AgAuCaMg [F-43m] by PET-OMat-S (machine-learned potential) → lowest zone-center optical phonon frequency (negative if imaginary) 49.36 1/cm
Mo2TiSe6 [C2/m] by HISS → calculated band gap E_g 0.00 eV
RhZrLu2 [P4/mmm] by PET-OMat-S (machine-learned potential) → cell volume per atom 22.5 Å³ per atom
NiCu2SiS4 [I-42m] by r2SCAN (remark: not the ground state) → cell volume per atom 17.3 Å³ per atom
TiLi2K2S4 [C222] by LDA → cell volume per atom 22.0 Å³ per atom
Hg4MgSSe4 [R3m] by PET-OMAD-S (machine-learned potential) → elastic stiffness c44 11.30 GPa, Poisson's ratio from the Hill-averaged bulk and shear moduli 0.380, longitudinal wave speed c_L in a polycrystal 3.089 km/s, isotropic aggregate V_S 1.360 km/s, elastic-constant Debye temperature T_D 151.4 K
BeCdSn2SbAs3 [Cm], -3.6% biaxial strain in the (001) plane, other dimensions held by SevenNet-0 (machine-learned potential) (remark: without LO-TO splitting) → ω_max(Γ) 472 1/cm
Zr4CO3 [P2/m] by PBEsol (remark: without LO-TO splitting) → ω_max(Γ) 647 1/cm